Computed values

- BN in F-43m, Cl on N's site, charge +1, 1 unpaired electron: r2SCAN off-center displacement of Cl 0.01 Å
- amorphous In-Ga-Zn-O (In:Ga:Zn = 2:1:3), Ga atom (bonded to 5 O at 1.88 to 2.07 Å), defect-free, quenched sample 2: HSE06 on r2SCAN geometries (remark: such values missed their lab check; a learned potential made the glass) ⁷¹Ga quadrupolar coupling constant C_Q 7.7 MHz
- gas-phase reaction Hf(OMe)4 → Hf(OMe)3 + OMe: a collision-limit estimate on ωB97M-V//PBE0-D3(BJ) (remark: not checked against measurements) upper bound on log10(k∞/s⁻¹) at 200 °C -32.2, upper bound on log10(k∞/s⁻¹) at 300 °C -22.8, upper bound on log10(k∞/s⁻¹) at 400 °C -16.2
- reaction Mo((CH3)3CN)2(N(CH3)2)2* → Mo((CH3)3CN)(N(CH3)2)2* + (CH3)3CN* on Si-terminated Mo3Si(110): r2SCAN+rVV10//rev-vdW-DF2 (remark: the same calculation in rev-vdW-DF2 missed its lab check; the barrier may be far too high, as the path may not begin at the reactant's lowest pose) transition-state energy relative to the adsorbed reactant 1.33 eV, energy of the activated complex relative to the reactant in the gas phase -2.05 eV
- GaN(0001)-2×2, N adatom structure, H-covered, reaction InCH3(g) → InCH3* (adsorption of a growth species), 1.05 nm² cell: rev-vdW-DF2//r2SCAN+rVV10 (remark: not checked against measurements; a bond of the slab itself opens) Ead (< 0 for a bound adsorbate) -1.64 eV
- t-Hf0.5Zr0.5O2 (101) slab in vacuum (P42/nmc, 5 cation layers), indexed on a 3.6 × 3.6 × 5.2 Å cell, Hf and Zr in alternate planes, at +1.5% biaxial strain, bare: one-shot HSE06 on r2SCAN+rVV10 orbitals and geometries (remark: not checked against measurements; it may have no barrier to the lower form; only metastable) surface energy σ (mean of both faces, relative to the equally strained crystal) 1.22 J m-2, energy with respect to strain-free monoclinic bulk (P21/c) 490.0 meV per cation
- a-HfO2 with an OH site density of 6.7 sites/nm², reaction O-H* + HfCpCl3 → O-Hf(C5H5)Cl2* + HCl (HfCpCl3 = trichloro(cyclopentadienyl)hafnium) at a full inhibitor layer of (dimethylamino)trimethylsilane (bound by SiMe3(NMe2) + H* → SiC3H9* + C2H7N; 2.5 per nm²), less one molecule per cell,, 1.19 nm² cell: r2SCAN+rVV10 (remark: not checked against measurements; one patch of a glass that a learned potential made) ETS relative to the separated reactants -0.05 eV, barrier height measured from the adsorbed state 1.23 eV, change in transition-state energy due to the inhibitor (inhibited − uninhibited, most favorable site on each) 1.16 eV, ΔE_rxn (separated reactants → adsorbed products) -0.27 eV, reaction energy to the fully separated products, referenced to the separated reactants -0.05 eV
- ZnO (P63mc) with B on 6.25% of the Zn sites (2.6×10²¹ cm⁻³), periodic array of neutral dopants, at the undoped r2SCAN lattice, no spin-orbit coupling: HSE06 on r2SCAN geometries (remark: this method missed its lab check) Burstein–Moss shift ΔEBM (undoped host, rigid bands, same electron concentration) 1.999 eV, optical effective mass m*_opt from rigidly filling the undoped host's conduction band with as many electrons 0.550 m_e, unscreened plasma frequency ħω_p (rigid-band model of the undoped host, same electron density) 2.57 eV
- amorphous In-Ga-Zn-O (In:Ga:Zn = 10:1:1), Zn atom (bonded to 4 O at 1.87 to 2.20 Å), defect-free, quenched sample 1: HSE06 on r2SCAN geometries (remark: such values missed their lab check; a learned potential made the glass) ⁶⁷Zn quadrupolar coupling constant C_Q 46.5 MHz
- gas-phase ion-pair formation e⁻ + Zn(OMe) → Zn⁺ + OCH3⁻ + e⁻: CCSD(T)//ωB97X-D3(BJ) (remark: not checked against measurements) 0 K thermochemical threshold energy 9.09 eV
- a-Ta2O5 with an OH site density of 4.7 sites/nm², reaction MoCl5 → MoCl4* + Cl* at a full inhibitor layer of aniline (bound by aniline + OH* → C6H6N* + H2O; 3.9 per nm²), 1.27 nm² cell: HSE06-D3(BJ)//r2SCAN+rVV10 (remark: not checked against measurements; from a constrained structure, not a true saddle; one patch of a glass that a learned potential made; the constraint may raise the top; the slab has a lower form) ETS relative to the separated reactants 0.95 eV
- anatase TiO2, (100) film at -2% biaxial strain, space group Imma, the ideal anatase cell's axes, single domain at 0 K and fixed strain: LDA (remark: the same calculation in r2SCAN+rVV10 missed its lab check) relative permittivity normal to the film between −1 and +1 MV/cm 71.1, induced OOP polarization at a bias field of 1 MV/cm 6.20 μC/cm2, energy-storage density W at 1 MV/cm normal to the film 3.07 J/cm³
- clean Si(001)-2×1 with rebonded SB steps, reaction SiH2(g) → SiH2* (addition to dangling bonds; the Si atom bridges the two sites) at the two atoms of the upper terrace's last dimer (bare Si and bare Si), 4.73 nm² cell: RPBE//r2SCAN+rVV10 (remark: not checked against measurements; a structure isn't fully relaxed; the steps were kept buckled, though a level form with spins is lower in some methods) ΔE_rxn from the separated reactants to the product -3.05 eV
- a-SiO2 with an OH site density of 4.1 sites/nm², tetrakis(ethylmethylamido)hafnium adsorbed on a full inhibitor layer of butylphosphonic acid (bound by BuPO3H2 + OH* → PC4H10O3* + H2O; 3.4 per nm²), less one molecule per cell,, 1.45 nm² cell, gas at 10 Pa: transition-state theory on ωB97M-V//r2SCAN+rVV10 (remark: not checked against measurements; one patch of a glass that a learned potential made; the slab has a lower form; with estimated vibrations) log10 of the equilibrium fractional coverage by the intact molecule at 250 °C, ignoring reactions -3.9
- polar orthorhombic (Pca21) HfO2 with Sr on 6.25% of the cation sites and compensating vacancies on 3.12% of the O sites, stress-free, one quasi-random Hf30Sr2O62 cell, single domain, axis 1 the long one and 3 along the polarization as counted from fluorite: r2SCAN+rVV10 (remark: not checked against measurements) piezoelectric coefficient e33 -1.40 C m⁻², piezoelectric coefficient e31 -1.34 C m⁻², piezoelectric coefficient e32 -1.65 C m⁻², piezoelectric coefficient e15 -0.28 C m⁻², piezoelectric coefficient e24 0.47 C m⁻²
- (NH2 + H)/AlN(10-10) at full coverage (one NH2 atop each surface Al, one H atop each surface N), band of the antisymmetric C-H stretch of CH3 bonded to N (the higher in wavenumber of 2 such; 3 modes per cell) at the reacting site after the step N-H* + Hf(NMe2)4 → N-Hf(NMe2)3* + HNMe2, 0.9 nm² cell: PBEsol (remark: the product may have lower forms) ω_harm (intensity-weighted mean) 2972 1/cm
- cyclo[CH(SiI3)CHCHCHCH](ads) on Si-terminated MoSi2(10-11) (hexagonal phase): detailed balance with unit sticking on optB88-vdW//rev-vdW-DF2 (remark: the same calculation in rev-vdW-DF2 missed its lab check on binding energies) log10 of the thermal desorption rate constant k_des in s⁻¹ at 200 °C 2.3, log10 of the thermal desorption rate constant k_des in s⁻¹ at 300 °C 5.3, log10 of the thermal desorption rate constant k_des in s⁻¹ at 400 °C 7.4
- amorphous InGaZnO4, O atom (bonded to 1 Ga and 2 Zn; 3.48 Å from the defect) at an O vacancy holding one H (charge -1; as H on metal; the missing O was bonded to 1 Ga and 2 Zn; nearest metals Ga at 1.8 Å, Zn at 2.1 Å, In at 2.5 Å, Zn at 3.0 Å and Zn at 3.4 Å): r2SCAN (remark: not checked against measurements; a learned potential made the glass; metals trap two of the electrons, and in HSE06 such forms are almost never as stable as charge +1; includes a lasting rearrangement of the glass; without the cell's charged background, about 0.2 eV higher per unit of positive charge; with the core hole its sign may differ) initial-state chemical shift of the O 1s binding energy from its mean in the defect-free film -0.08 eV, initial-state oxygen 1s core-electron binding energy minus that of the same atom without the defect 0.30 eV
- β-Ga2O3 in C2/m, vacancy of Ga, charge +2, spin 3/2, on the Ga site with 4 O at a mean 1.84 Å, about C1 symmetry, nucleus: Ga with 4 O at 1.83 to 1.87 Å, 6.17 Å from the atom with the most spin, mean of 2 alike: HSE06 (remark: a lower, rearranged state exists; the state is in doubt; the ground state is unsure; the isotropic part lacks core polarization) gallium-69 hyperfine parameter along the principal axis of weakest coupling -15.3 MHz, intermediate-magnitude principal value of the ⁶⁹Ga hyperfine tensor -16.2 MHz, gallium-69 hyperfine parameter along the principal axis of strongest coupling -16.3 MHz
- loss of F⁻ from gaseous AsF3⁻ to give AsF2: ωB97M-V//ωB97X-D3(BJ) (remark: not checked against measurements) dissociation energy at 0 K 2.27 eV
- Pt in Fm-3m, free-standing 0.98 nm diameter [110] nanowire, 14 atoms per repeat: PBEsol mean relative bond-length change Δd/d0 on relaxing the ideal bulk-truncated structure -1.4 %, max. NW cross-sectional width (nucleus to nucleus) 8.0 Å
- AlMe2Cl adsorbed on β-Si3N4(0001) with 6.0 F and 6.0 NH per nm², coverage 0.67 per nm², intact: rev-vdW-DF2//r2SCAN+rVV10 (remark: not checked against measurements; counts from the monomer, though the vapour can be largely dimers) adsorption energy (negative if bound) -0.75 eV
- gas-phase DEA channel Pt(PF3)4 + e⁻ → Pt(PF3)3 + PF3⁻: ωB97M-V//ωB97X-D3(BJ) (remark: not checked against measurements) 0 K thermochemical threshold energy 1.62 eV
- LaI in P63/mmc, r2SCAN structure: PBEsol (remark: the structure isn't fully relaxed; without dispersion, so weakly bound layers or chains may lie too far apart) ballistic-limit conductance per cross-sectional area, current crossing the (0001) plane 0.147 ×10¹⁵ S/m², ballistic-limit conductance per cross-sectional area, current crossing the (10-10) plane 0.272 ×10¹⁵ S/m², ballistic-limit conductance per cross-sectional area, current crossing the (11-20) plane 0.278 ×10¹⁵ S/m², ballistic-limit conductance per cross-sectional area, current crossing the (10-11) plane 0.263 ×10¹⁵ S/m²